[Ge(OH)5]⁻ in aqueous solution, TBPY-5 geometry, singlet spin state by B3LYP-D4/C-PCM with no outer waters -> shortest Ge–O(hydroxide) distance 1.829 Å, longest Ge–O(hydroxide) bond length 1.911 Å